First-principles data

| Crystal | Space group | Method | Remark | Energy relative to the composition-weighted average of Al2TaNbO8 and Sc2TaNbO8 in their Cm forms [meV atom⁻¹] |
|---|---|---|---|---|
| ScAlTaNbO8 | Cm | DFT (LDA) | doubtful: it includes the strain energy of another functional's geometry | 26.04 |